Simulation summary

At the rev-vdW-DF2 level, Ti$_{2}$GaN (R-3m) (at 20 GPa) shows a mean atomic volume of 11.8 Å3/atom.

According to PBEsol, NaAuHPS$_{4}$ (P1) has a static ε$_{r}$ of 9.5.

At the r2SCAN level, K$_{3}$Lu$_{3}$SeS$_{5}$ (P31m) shows a mean atomic volume of 25.6 Å3/atom.

At the PBEsol level, Pt$_{2}$Pd$_{2}$In (Immm) shows a ΔE$_{f}$ of -0.24 eV atom⁻¹.

According to OFR2, TiPdNiAl (F-43m) has a mean atomic volume of 13.7 Å3/atom.

According to PBEsol, MgSn2As2 (Cmc21) has a cell length a of 4.385 Å, a b lattice parameter of 16.23 Å, a unit cell dimension c of 6.789 Å, a density of 5.657 g/cm³, a nearest-neighbor distance averaged over all atoms of 2.767 Å and an average distance from As to its 6 nearest neighbors of 2.885 Å.

According to r2SCAN+rVV10, Cu$_{2}$CrS$_{4}$ (I-42m) (remark: without LO-TO splitting) has a highest-frequency Γ mode without LO–TO splitting of 478 cm^-1.

At the HSE06 level, SnHg2ZnS4 (I-42m) (remark: without LO-TO splitting) shows a highest-frequency Γ mode without LO–TO splitting of 294 cm^-1.

At the PBEsol+DMFT level, RuPt$_{3}$ (P4/mmm) shows a largest local d moment surviving at long times in the paramagnet of 0.248 μB, a maximum short-time (τ = 0) d-shell moment of 1.594 μB and a QP mass enhancement of 1.106.

At the r2SCAN level, copper (+2% uniaxial strain along [001], other dimensions held) shows a product of resistivity and electron mean free path in the ab plane of 6.666 10⁻¹⁶ Ω m², an out-of-plane (c-axis) ρλ product of 6.628 10⁻¹⁶ Ω m², a strain-induced change in total energy of 2.534 meV/atom and a uniaxial stress (tension positive) of 3.647 GPa.

At the LDA level, TlCuS (P4/nmm) (on the lattice of TlCuSe) shows a lowest ω$_{opt}$(Γ) (< 0 if imaginary) of 25.01 cm^-1.

At the r2SCAN level, rock-salt YN (Fm-3m) (+1% biaxial strain in the (001) plane) shows a strain-induced change in total energy of 3.331 meV/atom and a direction-averaged in-plane stress σ$_{ip}$ (positive for tension) of 3.543 GPa.

According to GFN1-xTB (tight binding), chalcopyrite Ga$_{0.5}$Al$_{0.5}$As has a mean atomic volume of 22.8 Å3/atom.

At the LAK level, YNi3Si2 (Cmmm) (remark: doubtful: it includes the strain energy of another functional's geometry) shows a ΔE$_{f}$ of -0.58 eV atom⁻¹.

According to r2SCAN, indium vanadate (Pnc2) has a lowest ω$_{opt}$(Γ) (< 0 if imaginary) of 122.1 cm^-1, an average κ$_{L}$ at 300 K of 5.434 W m-1 K-1 and a lattice thermal conductivity (κ$_{xx}$ + κ$_{yy}$ + κ$_{zz}$)/3 at 300 K with one isotope per element of 5.437 W m-1 K-1.

At the HSEsol level, VWN (P31m) shows a density of electronic states g(E) within roughly 0.2 eV on either side of the Fermi level of 0.487 states/eV per atom.